Computed values

With PBE+D3(BJ), we obtain for a two-dimensional crystal of ordered BiBr₀.₅I₁.₅Cl (remark: doubtful: it includes the strain energy of another functional's geometry) a ΔE_mix vs. isostructural 2D Bi₂BrI₅ and 2D Bi₂BrCl₅ of 4.857 meV per atom. Calculations on a two-dimensional crystal of ordered BiBr₀.₅I₀.₅Cl₂ with PBE+D3(BJ) (remark: doubtful: it includes the strain energy of another functional's geometry) yield a ΔE_mix vs. isostructural 2D Bi₂BrI₅ and 2D Bi₂BrCl₅ of 2.510 meV per atom.